Calculated properties

1. Nb₂₉Se₆S₄ [C2/m]: DFT-r2SCAN degree of elongation of the equilibrium particle shape 1.23, equilibrium morphology flatness 3.54, Wulff area ratio A_{hkl}/A_total for the dominant form 65 %, weighted surface energy of the Wulff shape 0.71 J m⁻², energy of formation of a 5 nm nanocrystal -0.368 eV per atom, sphericity (Wulff construction) 0.67
2. Mg3HgO2F4 [Cmcm]: DFT-HSE06 calculated lowest direct bandgap 5.48 eV, density 4.32 g/cm³, formation energy with respect to competing phases -2 meV/atom
3. ThAgAsO [R3̄m]: DFT-r2SCAN shear modulus 50 GPa, Young's modulus 130 GPa
4. ZnNb₄S₈ [P6₃/mmc]: DFT-r2SCAN bulk elastic modulus 74 GPa
5. CaZn₂Sc₁₁S₁₀ [P4/nmm]: DFT-r2SCAN density 3.69 g/cm³, formation energy with respect to competing phases 62 meV/atom, crystal binding energy relative to isolated atoms 5.09 eV per atom, electronic density of states at the Fermi level N(EF) 0.37 per eV per atom
6. NaThIr₃Si₃ [P4/nmm]: r²SCAN+rVV10 volume 17.8 Å³ per atom
7. MoPt2-type VPt₂: DFT-r2SCAN mean E_vac for a set of vacancies 1.89 eV
8. MoIr2 [Immm]: DFT-r2SCAN density 18.24 g/cm³, formation energy with respect to competing phases 122 meV/atom, crystal binding energy relative to isolated atoms 6.84 eV per atom, electronic density of states at the Fermi level N(EF) 0.79 per eV per atom
9. CrTi₂N₃ (130) [Immm]: DFT-r2SCAN surface energy 1.40 J m⁻²
10. YGeCl [P4/nmm]: r²SCAN+rVV10 shear modulus 44 GPa, Young's modulus 108 GPa
11. Nb₁₆Co₁₆GaGe₁₅ [P4̄2m]: DFT-PBEsol volume 15.0 Å³ per atom
12. Co₃Ga (213̄0) [P6₃/mmc]: DFT-r2SCAN surface energy 1.65 J m⁻²